Relaxed structures from a DFT study of these cases:
- a 2-atom Al cluster on bare TaC(100)
- a single Al adatom on bare TaC(100)
- a 3-atom Al cluster on bare TaC(100)
- a 4-atom Al cluster on bare TaC(100)
- a 5-atom Al cluster on bare TaC(100)
- a 6-atom Al cluster on bare TaC(100)

They can include metastable forms and reference structures, such as a clean host or a free molecule. Learned potentials proposed many of the starting structures, and made any amorphous part.

A slab (Al5C52Ta52), relaxed in PBEsol with the first 52 atoms held:
109
Lattice="11.3545 0 0 0 11.3545 0 0 0 25.2" pbc="T T F"
C 0 0 2
Ta 2.184 0.437 2
C 4.367 0.873 2
Ta 6.551 1.31 2
C 8.734 1.747 2
Ta 10.918 2.184 2
C 1.747 2.62 2
Ta 3.93 3.057 2
C 6.114 3.494 2
Ta 8.298 3.93 2
C 10.481 4.367 2
Ta 1.31 4.804 2
C 3.494 5.24 2
Ta 5.677 5.677 2
C 7.861 6.114 2
Ta 10.044 6.551 2
C 0.873 6.987 2
Ta 3.057 7.424 2
C 5.24 7.861 2
Ta 7.424 8.298 2
C 9.608 8.734 2
Ta 0.437 9.171 2
C 2.62 9.608 2
Ta 4.804 10.044 2
C 6.987 10.481 2
Ta 9.171 10.918 2
Ta 0 0 4.227
C 2.184 0.437 4.227
Ta 4.367 0.873 4.227
C 6.551 1.31 4.227
Ta 8.734 1.747 4.227
C 10.918 2.184 4.227
Ta 1.747 2.62 4.227
C 3.93 3.057 4.227
Ta 6.114 3.494 4.227
C 8.298 3.93 4.227
Ta 10.481 4.367 4.227
C 1.31 4.804 4.227
Ta 3.494 5.24 4.227
C 5.677 5.677 4.227
Ta 7.861 6.114 4.227
C 10.044 6.551 4.227
Ta 0.873 6.987 4.227
C 3.057 7.424 4.227
Ta 5.24 7.861 4.227
C 7.424 8.298 4.227
Ta 9.608 8.734 4.227
C 0.437 9.171 4.227
Ta 2.62 9.608 4.227
C 4.804 10.044 4.227
Ta 6.987 10.481 4.227
C 9.171 10.918 4.227
Ta 2.183 0.437 6.378
Ta 6.565 1.306 6.4
Ta 10.902 2.191 6.394
Ta 3.937 3.072 6.395
Ta 1.314 4.819 6.4
C 7.861 6.114 6.444
Ta 3.053 7.409 6.4
Ta 0.43 9.156 6.394
Ta 4.819 10.037 6.395
Ta 9.156 10.921 6.399
C 11.352 -0.001 6.455
C 4.369 0.875 6.455
C 8.734 1.749 6.48
C 1.745 2.623 6.455
C 6.114 3.491 6.46
Ta 8.291 3.938 6.461
C 10.484 4.367 6.46
C 3.496 5.24 6.48
Ta 5.685 5.684 6.461
Ta 10.036 6.544 6.461
C 0.871 6.987 6.48
C 5.237 7.861 6.46
Ta 7.43 8.29 6.461
C 9.608 8.737 6.46
C 2.621 9.605 6.455
C 6.987 10.479 6.48
Ta 0.011 0.014 8.52
Ta 4.355 0.859 8.52
Ta 1.761 2.608 8.52
Ta 2.606 9.62 8.52
Ta 8.745 1.725 8.587
Ta 6.077 3.435 8.562
C 8.293 3.94 8.63
Ta 10.539 4.331 8.562
Ta 3.472 5.229 8.587
C 5.687 5.681 8.63
Ta 7.861 6.114 8.617
C 10.034 6.547 8.63
Ta 0.895 6.999 8.587
Ta 5.182 7.897 8.562
C 7.428 8.287 8.63
Ta 9.644 8.793 8.562
Ta 6.975 10.502 8.587
C 2.183 0.437 8.693
C 6.539 1.298 8.711
C 10.93 2.177 8.693
C 3.923 3.044 8.693
C 1.322 4.793 8.711
C 3.045 7.435 8.711
C 0.443 9.184 8.693
C 4.791 10.051 8.693
C 9.182 10.93 8.711
Al 8.297 3.924 10.649
Al 5.67 5.676 10.649
Al 10.051 6.552 10.649
Al 7.424 8.305 10.649
Al 7.861 6.115 12.083

A slab (Al6C52Ta52), relaxed in r2SCAN+rVV10 with the first 52 atoms held:
110
Lattice="11.3545 0 0 0 11.3545 0 0 0 25.2" pbc="T T F"
C 0 0 2
Ta 2.184 0.437 2
C 4.367 0.873 2
Ta 6.551 1.31 2
C 8.734 1.747 2
Ta 10.918 2.184 2
C 1.747 2.62 2
Ta 3.93 3.057 2
C 6.114 3.494 2
Ta 8.298 3.93 2
C 10.481 4.367 2
Ta 1.31 4.804 2
C 3.494 5.24 2
Ta 5.677 5.677 2
C 7.861 6.114 2
Ta 10.044 6.551 2
C 0.873 6.987 2
Ta 3.057 7.424 2
C 5.24 7.861 2
Ta 7.424 8.298 2
C 9.608 8.734 2
Ta 0.437 9.171 2
C 2.62 9.608 2
Ta 4.804 10.044 2
C 6.987 10.481 2
Ta 9.171 10.918 2
Ta 0 0 4.227
C 2.184 0.437 4.227
Ta 4.367 0.873 4.227
C 6.551 1.31 4.227
Ta 8.734 1.747 4.227
C 10.918 2.184 4.227
Ta 1.747 2.62 4.227
C 3.93 3.057 4.227
Ta 6.114 3.494 4.227
C 8.298 3.93 4.227
Ta 10.481 4.367 4.227
C 1.31 4.804 4.227
Ta 3.494 5.24 4.227
C 5.677 5.677 4.227
Ta 7.861 6.114 4.227
C 10.044 6.551 4.227
Ta 0.873 6.987 4.227
C 3.057 7.424 4.227
Ta 5.24 7.861 4.227
C 7.424 8.298 4.227
Ta 9.608 8.734 4.227
C 0.437 9.171 4.227
Ta 2.62 9.608 4.227
C 4.804 10.044 4.227
Ta 6.987 10.481 4.227
C 9.171 10.918 4.227
Ta 6.546 1.332 6.421
C 1.75 2.617 6.436
C 10.479 4.37 6.436
Ta 5.682 5.655 6.421
Ta 3.045 7.428 6.404
Ta 7.439 8.285 6.396
Ta 0.437 9.171 6.424
Ta 4.79 10.057 6.396
Ta 9.184 10.914 6.404
C -0.001 -0.001 6.481
Ta 2.176 0.445 6.477
C 4.369 0.876 6.479
C 8.731 1.743 6.48
Ta 10.908 2.179 6.457
Ta 3.938 3.058 6.493
C 6.114 3.494 6.51
Ta 8.291 3.929 6.493
Ta 1.32 4.808 6.457
C 3.497 5.244 6.48
C 7.86 6.111 6.479
Ta 10.053 6.542 6.477
C 0.875 6.988 6.481
C 5.241 7.864 6.473
C 9.61 8.731 6.496
C 2.618 9.611 6.496
C 6.987 10.477 6.473
Ta 5.236 7.885 8.543
Ta 6.993 10.456 8.543
Ta 4.428 0.827 8.594
Ta 8.704 1.677 8.603
C 10.911 2.172 8.649
Ta 1.748 2.624 8.563
Ta 10.48 4.364 8.563
C 1.317 4.816 8.649
Ta 3.525 5.31 8.603
Ta 7.8 6.16 8.593
Ta 0.91 7.034 8.605
Ta 9.598 8.739 8.603
Ta 2.63 9.603 8.603
Ta 11.318 11.307 8.605
C 2.175 0.451 8.658
C 6.553 1.292 8.724
C 3.92 3.061 8.669
Ta 6.114 3.494 8.674
C 8.308 3.926 8.67
C 5.675 5.696 8.724
C 10.053 6.536 8.658
C 3.069 7.447 8.748
C 7.412 8.297 8.717
C 0.437 9.171 8.725
C 4.817 10.045 8.717
C 9.16 10.895 8.748
Al 2.122 0.665 10.674
Al 10.994 2.308 10.686
Al 3.705 3.044 10.677
Al 8.523 3.944 10.677
Al 1.234 4.68 10.686
Al 10.106 6.323 10.674

A slab (Al6C52Ta52), relaxed in r2SCAN+rVV10 with the first 52 atoms held:
110
Lattice="11.3545 0 0 0 11.3545 0 0 0 25.2" pbc="T T F"
C 0 0 2
Ta 2.184 0.437 2
C 4.367 0.873 2
Ta 6.551 1.31 2
C 8.734 1.747 2
Ta 10.918 2.184 2
C 1.747 2.62 2
Ta 3.93 3.057 2
C 6.114 3.494 2
Ta 8.298 3.93 2
C 10.481 4.367 2
Ta 1.31 4.804 2
C 3.494 5.24 2
Ta 5.677 5.677 2
C 7.861 6.114 2
Ta 10.044 6.551 2
C 0.873 6.987 2
Ta 3.057 7.424 2
C 5.24 7.861 2
Ta 7.424 8.298 2
C 9.608 8.734 2
Ta 0.437 9.171 2
C 2.62 9.608 2
Ta 4.804 10.044 2
C 6.987 10.481 2
Ta 9.171 10.918 2
Ta 0 0 4.227
C 2.184 0.437 4.227
Ta 4.367 0.873 4.227
C 6.551 1.31 4.227
Ta 8.734 1.747 4.227
C 10.918 2.184 4.227
Ta 1.747 2.62 4.227
C 3.93 3.057 4.227
Ta 6.114 3.494 4.227
C 8.298 3.93 4.227
Ta 10.481 4.367 4.227
C 1.31 4.804 4.227
Ta 3.494 5.24 4.227
C 5.677 5.677 4.227
Ta 7.861 6.114 4.227
C 10.044 6.551 4.227
Ta 0.873 6.987 4.227
C 3.057 7.424 4.227
Ta 5.24 7.861 4.227
C 7.424 8.298 4.227
Ta 9.608 8.734 4.227
C 0.437 9.171 4.227
Ta 2.62 9.608 4.227
C 4.804 10.044 4.227
Ta 6.987 10.481 4.227
C 9.171 10.918 4.227
C 8.73 1.748 6.434
Ta 3.934 3.035 6.419
Ta 1.298 4.809 6.406
Ta 5.691 5.666 6.396
Ta 10.044 6.551 6.421
Ta 3.043 7.435 6.396
Ta 7.436 8.292 6.406
Ta 4.8 10.066 6.419
C 0.005 11.353 6.432
Ta 2.191 0.437 6.489
C 4.367 0.873 6.51
Ta 6.543 1.31 6.489
Ta 10.927 2.188 6.457
C 1.749 2.624 6.48
C 6.113 3.491 6.48
Ta 8.306 3.92 6.476
C 10.483 4.368 6.481
C 3.495 5.242 6.473
C 7.863 6.109 6.496
C 0.871 6.992 6.496
C 5.239 7.859 6.473
C 9.606 8.733 6.481
Ta 0.428 9.181 6.475
C 2.621 9.61 6.479
C 6.985 10.477 6.48
Ta 9.162 10.913 6.457
Ta 3.489 5.264 8.543
Ta 5.245 7.837 8.543
Ta 0.001 0.008 8.558
Ta 8.732 1.74 8.561
Ta 1.778 2.69 8.602
Ta 6.054 3.541 8.592
Ta 10.516 4.412 8.604
Ta 7.851 6.121 8.6
Ta 0.882 6.98 8.6
Ta 9.572 8.688 8.603
Ta 2.68 9.56 8.592
Ta 6.957 10.411 8.602
C 2.174 0.44 8.674
Ta 4.367 0.873 8.669
C 6.56 1.306 8.674
C 10.925 2.196 8.654
C 3.929 3.074 8.725
C 8.305 3.916 8.666
C 1.321 4.826 8.75
C 5.665 5.677 8.718
C 10.044 6.551 8.726
C 3.068 7.425 8.719
C 7.413 8.275 8.75
C 0.429 9.185 8.664
C 4.805 10.027 8.725
C 9.164 10.905 8.654
Al 1.941 0.427 10.68
Al 6.794 1.317 10.68
Al 10.838 2.052 10.693
Al 8.374 3.677 10.68
Al 0.357 9.43 10.68
Al 9.251 11.045 10.692

A slab (Al6C52Ta52), relaxed in r2SCAN+rVV10 with the first 52 atoms held:
110
Lattice="11.3545 0 0 0 11.3545 0 0 0 25.2" pbc="T T F"
C 0 0 2
Ta 2.184 0.437 2
C 4.367 0.873 2
Ta 6.551 1.31 2
C 8.734 1.747 2
Ta 10.918 2.184 2
C 1.747 2.62 2
Ta 3.93 3.057 2
C 6.114 3.494 2
Ta 8.298 3.93 2
C 10.481 4.367 2
Ta 1.31 4.804 2
C 3.494 5.24 2
Ta 5.677 5.677 2
C 7.861 6.114 2
Ta 10.044 6.551 2
C 0.873 6.987 2
Ta 3.057 7.424 2
C 5.24 7.861 2
Ta 7.424 8.298 2
C 9.608 8.734 2
Ta 0.437 9.171 2
C 2.62 9.608 2
Ta 4.804 10.044 2
C 6.987 10.481 2
Ta 9.171 10.918 2
Ta 0 0 4.227
C 2.184 0.437 4.227
Ta 4.367 0.873 4.227
C 6.551 1.31 4.227
Ta 8.734 1.747 4.227
C 10.918 2.184 4.227
Ta 1.747 2.62 4.227
C 3.93 3.057 4.227
Ta 6.114 3.494 4.227
C 8.298 3.93 4.227
Ta 10.481 4.367 4.227
C 1.31 4.804 4.227
Ta 3.494 5.24 4.227
C 5.677 5.677 4.227
Ta 7.861 6.114 4.227
C 10.044 6.551 4.227
Ta 0.873 6.987 4.227
C 3.057 7.424 4.227
Ta 5.24 7.861 4.227
C 7.424 8.298 4.227
Ta 9.608 8.734 4.227
C 0.437 9.171 4.227
Ta 2.62 9.608 4.227
C 4.804 10.044 4.227
Ta 6.987 10.481 4.227
C 9.171 10.918 4.227
Ta 2.178 0.429 6.382
Ta 6.569 1.294 6.397
Ta 10.898 2.186 6.408
Ta 3.926 3.078 6.383
Ta 8.303 3.926 6.397
Ta 1.306 4.814 6.415
Ta 5.671 5.707 6.418
Ta 4.808 10.014 6.42
C 0.004 0 6.497
C 4.369 0.875 6.467
C 8.732 1.742 6.497
C 1.742 2.621 6.475
C 6.112 3.496 6.474
C 10.478 4.366 6.495
C 3.495 5.244 6.489
C 7.859 6.116 6.485
Ta 10.036 6.563 6.472
C 0.876 6.987 6.453
Ta 3.063 7.423 6.499
C 5.243 7.863 6.512
Ta 7.431 8.308 6.492
C 9.61 8.732 6.47
Ta 0.443 9.149 6.482
C 2.622 9.607 6.477
C 6.987 10.478 6.473
Ta 9.17 10.901 6.485
Ta 4.357 0.901 8.532
Ta 1.753 2.632 8.543
Ta 6.105 3.479 8.542
Ta 0.037 0.065 8.587
Ta 8.713 1.762 8.616
Ta 10.475 4.329 8.608
Ta 3.511 5.203 8.606
Ta 7.831 6.057 8.608
C 10.038 6.555 8.646
Ta 0.893 6.889 8.59
C 3.042 7.44 8.637
C 7.449 8.3 8.648
Ta 2.656 9.666 8.605
Ta 6.92 10.522 8.607
C 2.191 0.448 8.722
C 6.529 1.322 8.701
C 10.924 2.189 8.734
C 3.928 3.059 8.725
C 8.278 3.913 8.726
C 1.304 4.773 8.709
C 5.677 5.664 8.71
Ta 5.244 7.858 8.693
Ta 9.624 8.752 8.666
C 0.453 9.172 8.687
C 4.8 10.072 8.725
C 9.195 10.911 8.653
Al 2.997 7.387 10.648
Al 9.968 6.564 10.681
Al 7.489 8.361 10.677
Al 0.633 8.821 10.695
Al 8.928 10.958 10.675
Al 9.749 8.873 12.001

A slab (Al6C52Ta52), relaxed in RPBE with the first 52 atoms held:
110
Lattice="11.3545 0 0 0 11.3545 0 0 0 25.2" pbc="T T F"
C 0 0 2
Ta 2.184 0.437 2
C 4.367 0.873 2
Ta 6.551 1.31 2
C 8.734 1.747 2
Ta 10.918 2.184 2
C 1.747 2.62 2
Ta 3.93 3.057 2
C 6.114 3.494 2
Ta 8.298 3.93 2
C 10.481 4.367 2
Ta 1.31 4.804 2
C 3.494 5.24 2
Ta 5.677 5.677 2
C 7.861 6.114 2
Ta 10.044 6.551 2
C 0.873 6.987 2
Ta 3.057 7.424 2
C 5.24 7.861 2
Ta 7.424 8.298 2
C 9.608 8.734 2
Ta 0.437 9.171 2
C 2.62 9.608 2
Ta 4.804 10.044 2
C 6.987 10.481 2
Ta 9.171 10.918 2
Ta 0 0 4.227
C 2.184 0.437 4.227
Ta 4.367 0.873 4.227
C 6.551 1.31 4.227
Ta 8.734 1.747 4.227
C 10.918 2.184 4.227
Ta 1.747 2.62 4.227
C 3.93 3.057 4.227
Ta 6.114 3.494 4.227
C 8.298 3.93 4.227
Ta 10.481 4.367 4.227
C 1.31 4.804 4.227
Ta 3.494 5.24 4.227
C 5.677 5.677 4.227
Ta 7.861 6.114 4.227
C 10.044 6.551 4.227
Ta 0.873 6.987 4.227
C 3.057 7.424 4.227
Ta 5.24 7.861 4.227
C 7.424 8.298 4.227
Ta 9.608 8.734 4.227
C 0.437 9.171 4.227
Ta 2.62 9.608 4.227
C 4.804 10.044 4.227
Ta 6.987 10.481 4.227
C 9.171 10.918 4.227
Ta 3.048 7.429 6.436
Ta 7.437 8.287 6.427
Ta 4.791 10.055 6.428
Ta 9.181 10.913 6.436
Ta 2.178 0.441 6.507
C 4.368 0.876 6.508
Ta 6.547 1.329 6.452
C 8.732 1.743 6.51
Ta 10.908 2.178 6.489
C 1.75 2.618 6.47
Ta 3.939 3.058 6.524
C 6.114 3.494 6.539
Ta 8.289 3.929 6.524
C 10.478 4.37 6.47
Ta 1.32 4.809 6.489
C 3.497 5.244 6.51
Ta 5.681 5.658 6.452
C 7.86 6.112 6.508
Ta 10.05 6.546 6.507
C 0.876 6.989 6.511
C 5.242 7.864 6.5
C 9.61 8.731 6.525
Ta 0.437 9.171 6.457
C 2.618 9.611 6.525
C 6.986 10.478 6.5
C 11.353 11.353 6.511
Ta 4.42 0.832 8.647
Ta 1.746 2.623 8.618
Ta 10.482 4.364 8.618
Ta 7.808 6.155 8.647
Ta 5.237 7.882 8.596
Ta 6.991 10.46 8.596
C 2.175 0.451 8.725
Ta 8.707 1.685 8.658
C 10.911 2.174 8.723
C 3.919 3.06 8.739
Ta 6.114 3.494 8.732
C 8.309 3.928 8.739
C 1.317 4.814 8.723
Ta 3.521 5.302 8.659
C 10.053 6.537 8.725
Ta 0.907 7.029 8.66
Ta 9.599 8.739 8.662
Ta 2.629 9.602 8.662
Ta 11.321 11.313 8.66
C 6.552 1.293 8.791
C 5.676 5.695 8.791
C 3.069 7.445 8.817
C 7.412 8.299 8.786
C 0.437 9.171 8.795
C 4.816 10.043 8.786
C 9.159 10.897 8.817
Al 2.132 0.623 10.788
Al 10.984 2.294 10.807
Al 3.733 3.043 10.79
Al 8.495 3.944 10.789
Al 1.244 4.693 10.807
Al 10.096 6.363 10.788

A slab (Al6C52Ta52), relaxed in PBEsol with the first 52 atoms held:
110
Lattice="11.3545 0 0 0 11.3545 0 0 0 25.2" pbc="T T F"
C 0 0 2
Ta 2.184 0.437 2
C 4.367 0.873 2
Ta 6.551 1.31 2
C 8.734 1.747 2
Ta 10.918 2.184 2
C 1.747 2.62 2
Ta 3.93 3.057 2
C 6.114 3.494 2
Ta 8.298 3.93 2
C 10.481 4.367 2
Ta 1.31 4.804 2
C 3.494 5.24 2
Ta 5.677 5.677 2
C 7.861 6.114 2
Ta 10.044 6.551 2
C 0.873 6.987 2
Ta 3.057 7.424 2
C 5.24 7.861 2
Ta 7.424 8.298 2
C 9.608 8.734 2
Ta 0.437 9.171 2
C 2.62 9.608 2
Ta 4.804 10.044 2
C 6.987 10.481 2
Ta 9.171 10.918 2
Ta 0 0 4.227
C 2.184 0.437 4.227
Ta 4.367 0.873 4.227
C 6.551 1.31 4.227
Ta 8.734 1.747 4.227
C 10.918 2.184 4.227
Ta 1.747 2.62 4.227
C 3.93 3.057 4.227
Ta 6.114 3.494 4.227
C 8.298 3.93 4.227
Ta 10.481 4.367 4.227
C 1.31 4.804 4.227
Ta 3.494 5.24 4.227
C 5.677 5.677 4.227
Ta 7.861 6.114 4.227
C 10.044 6.551 4.227
Ta 0.873 6.987 4.227
C 3.057 7.424 4.227
Ta 5.24 7.861 4.227
C 7.424 8.298 4.227
Ta 9.608 8.734 4.227
C 0.437 9.171 4.227
Ta 2.62 9.608 4.227
C 4.804 10.044 4.227
Ta 6.987 10.481 4.227
C 9.171 10.918 4.227
Ta 6.546 1.331 6.411
Ta 10.91 2.176 6.442
C 1.752 2.621 6.422
C 10.475 4.366 6.422
Ta 1.317 4.811 6.442
Ta 5.681 5.656 6.411
Ta 3.048 7.43 6.395
Ta 7.438 8.29 6.39
Ta 0.436 9.171 6.414
Ta 4.789 10.052 6.39
Ta 9.179 10.912 6.395
Ta 2.175 0.445 6.458
C 4.368 0.873 6.462
C 8.732 1.743 6.464
Ta 3.94 3.057 6.469
C 6.113 3.494 6.492
Ta 8.287 3.93 6.469
C 3.494 5.245 6.464
C 7.859 6.115 6.462
Ta 10.052 6.542 6.458
C 0.877 6.991 6.465
C 5.243 7.861 6.457
C 9.61 8.73 6.476
C 2.617 9.612 6.476
C 6.984 10.481 6.457
C 11.35 11.351 6.465
Ta 1.746 2.626 8.533
Ta 10.482 4.362 8.533
Ta 5.237 7.882 8.522
Ta 6.99 10.46 8.522
C 2.173 0.452 8.641
Ta 4.422 0.83 8.567
Ta 8.706 1.682 8.575
C 10.911 2.172 8.636
C 3.918 3.06 8.649
Ta 6.113 3.494 8.635
C 8.309 3.927 8.649
C 1.316 4.815 8.636
Ta 3.521 5.306 8.575
Ta 7.805 6.157 8.567
C 10.054 6.535 8.641
Ta 0.909 7.031 8.577
Ta 9.598 8.739 8.573
Ta 2.629 9.603 8.573
Ta 11.318 11.311 8.577
C 6.551 1.293 8.704
C 5.676 5.694 8.704
C 3.069 7.446 8.722
C 7.413 8.298 8.697
C 0.436 9.171 8.708
C 4.814 10.044 8.697
C 9.158 10.896 8.722
Al 2.12 0.669 10.654
Al 10.992 2.305 10.671
Al 3.706 3.046 10.655
Al 8.521 3.942 10.655
Al 1.234 4.682 10.671
Al 10.107 6.319 10.654

A slab (Al6C52Ta52), relaxed in RPBE with the first 52 atoms held:
110
Lattice="11.3545 0 0 0 11.3545 0 0 0 25.2" pbc="T T F"
C 0 0 2
Ta 2.184 0.437 2
C 4.367 0.873 2
Ta 6.551 1.31 2
C 8.734 1.747 2
Ta 10.918 2.184 2
C 1.747 2.62 2
Ta 3.93 3.057 2
C 6.114 3.494 2
Ta 8.298 3.93 2
C 10.481 4.367 2
Ta 1.31 4.804 2
C 3.494 5.24 2
Ta 5.677 5.677 2
C 7.861 6.114 2
Ta 10.044 6.551 2
C 0.873 6.987 2
Ta 3.057 7.424 2
C 5.24 7.861 2
Ta 7.424 8.298 2
C 9.608 8.734 2
Ta 0.437 9.171 2
C 2.62 9.608 2
Ta 4.804 10.044 2
C 6.987 10.481 2
Ta 9.171 10.918 2
Ta 0 0 4.227
C 2.184 0.437 4.227
Ta 4.367 0.873 4.227
C 6.551 1.31 4.227
Ta 8.734 1.747 4.227
C 10.918 2.184 4.227
Ta 1.747 2.62 4.227
C 3.93 3.057 4.227
Ta 6.114 3.494 4.227
C 8.298 3.93 4.227
Ta 10.481 4.367 4.227
C 1.31 4.804 4.227
Ta 3.494 5.24 4.227
C 5.677 5.677 4.227
Ta 7.861 6.114 4.227
C 10.044 6.551 4.227
Ta 0.873 6.987 4.227
C 3.057 7.424 4.227
Ta 5.24 7.861 4.227
C 7.424 8.298 4.227
Ta 9.608 8.734 4.227
C 0.437 9.171 4.227
Ta 2.62 9.608 4.227
C 4.804 10.044 4.227
Ta 6.987 10.481 4.227
C 9.171 10.918 4.227
Ta 2.178 0.43 6.419
Ta 6.566 1.298 6.431
Ta 10.903 2.184 6.442
Ta 3.928 3.073 6.417
Ta 8.301 3.927 6.431
Ta 1.306 4.812 6.447
Ta 5.672 5.701 6.45
C 0.004 0 6.522
C 4.37 0.876 6.494
C 8.733 1.743 6.528
C 1.744 2.62 6.501
C 6.112 3.496 6.502
C 10.478 4.367 6.524
C 3.493 5.243 6.517
C 7.859 6.115 6.512
Ta 10.038 6.559 6.503
C 0.877 6.986 6.486
Ta 3.063 7.426 6.527
C 5.244 7.864 6.54
Ta 7.427 8.304 6.52
C 9.609 8.732 6.495
Ta 0.441 9.156 6.512
C 2.621 9.607 6.509
Ta 4.807 10.021 6.452
C 6.986 10.479 6.504
Ta 9.173 10.905 6.516
Ta 4.36 0.899 8.588
Ta 1.752 2.628 8.597
Ta 6.105 3.482 8.598
Ta 0.888 6.908 8.644
Ta 0.036 0.053 8.65
Ta 8.718 1.762 8.672
Ta 10.476 4.332 8.664
Ta 3.505 5.206 8.658
Ta 7.832 6.063 8.658
C 10.037 6.553 8.717
C 3.044 7.44 8.71
Ta 5.242 7.862 8.739
C 7.445 8.3 8.715
Ta 9.621 8.742 8.705
C 0.451 9.167 8.745
Ta 2.653 9.663 8.662
Ta 6.933 10.52 8.658
C 9.19 10.91 8.718
C 2.194 0.451 8.795
C 6.534 1.322 8.778
C 10.926 2.188 8.807
C 3.929 3.058 8.797
C 8.28 3.914 8.797
C 1.305 4.776 8.781
C 5.674 5.664 8.78
C 4.802 10.072 8.794
Al 9.98 6.546 10.791
Al 2.998 7.392 10.762
Al 7.477 8.351 10.777
Al 0.598 8.893 10.796
Al 9.009 10.955 10.777
Al 9.725 8.845 12.233

A slab (Al6C52Ta52), relaxed in PBEsol with the first 52 atoms held:
110
Lattice="11.3545 0 0 0 11.3545 0 0 0 25.2" pbc="T T F"
C 0 0 2
Ta 2.184 0.437 2
C 4.367 0.873 2
Ta 6.551 1.31 2
C 8.734 1.747 2
Ta 10.918 2.184 2
C 1.747 2.62 2
Ta 3.93 3.057 2
C 6.114 3.494 2
Ta 8.298 3.93 2
C 10.481 4.367 2
Ta 1.31 4.804 2
C 3.494 5.24 2
Ta 5.677 5.677 2
C 7.861 6.114 2
Ta 10.044 6.551 2
C 0.873 6.987 2
Ta 3.057 7.424 2
C 5.24 7.861 2
Ta 7.424 8.298 2
C 9.608 8.734 2
Ta 0.437 9.171 2
C 2.62 9.608 2
Ta 4.804 10.044 2
C 6.987 10.481 2
Ta 9.171 10.918 2
Ta 0 0 4.227
C 2.184 0.437 4.227
Ta 4.367 0.873 4.227
C 6.551 1.31 4.227
Ta 8.734 1.747 4.227
C 10.918 2.184 4.227
Ta 1.747 2.62 4.227
C 3.93 3.057 4.227
Ta 6.114 3.494 4.227
C 8.298 3.93 4.227
Ta 10.481 4.367 4.227
C 1.31 4.804 4.227
Ta 3.494 5.24 4.227
C 5.677 5.677 4.227
Ta 7.861 6.114 4.227
C 10.044 6.551 4.227
Ta 0.873 6.987 4.227
C 3.057 7.424 4.227
Ta 5.24 7.861 4.227
C 7.424 8.298 4.227
Ta 9.608 8.734 4.227
C 0.437 9.171 4.227
Ta 2.62 9.608 4.227
C 4.804 10.044 4.227
Ta 6.987 10.481 4.227
C 9.171 10.918 4.227
Ta 2.179 0.431 6.382
Ta 6.567 1.299 6.391
Ta 10.901 2.185 6.399
Ta 3.926 3.074 6.38
Ta 8.302 3.926 6.392
Ta 1.306 4.81 6.404
Ta 5.668 5.701 6.408
C 0.873 6.985 6.439
C 9.609 8.731 6.449
Ta 4.808 10.02 6.409
C 0.005 0 6.476
C 4.371 0.874 6.451
C 8.733 1.744 6.477
C 1.742 2.621 6.457
C 6.112 3.497 6.457
C 10.478 4.365 6.475
C 3.492 5.242 6.47
C 7.855 6.116 6.466
Ta 10.036 6.561 6.451
Ta 3.061 7.425 6.472
C 5.241 7.863 6.489
Ta 7.428 8.306 6.467
Ta 0.442 9.155 6.462
C 2.623 9.608 6.458
C 6.987 10.48 6.458
Ta 9.174 10.903 6.464
Ta 4.36 0.898 8.512
Ta 1.752 2.628 8.522
Ta 6.106 3.482 8.521
Ta 0.034 0.054 8.567
Ta 8.717 1.763 8.584
Ta 10.477 4.333 8.577
Ta 3.506 5.206 8.575
Ta 7.832 6.061 8.573
C 10.037 6.554 8.629
Ta 0.89 6.904 8.56
C 3.041 7.441 8.621
Ta 5.241 7.861 8.642
C 7.444 8.299 8.633
Ta 9.62 8.745 8.62
Ta 2.652 9.664 8.574
Ta 6.93 10.52 8.574
C 9.19 10.909 8.633
C 2.192 0.449 8.701
C 6.534 1.321 8.687
C 10.924 2.187 8.711
C 3.928 3.059 8.701
C 8.281 3.915 8.705
C 1.304 4.777 8.691
C 5.675 5.665 8.694
C 0.452 9.166 8.66
C 4.802 10.07 8.705
Al 2.99 7.396 10.632
Al 9.983 6.558 10.662
Al 7.487 8.355 10.657
Al 0.608 8.873 10.672
Al 8.996 10.953 10.653
Al 9.729 8.847 12.04
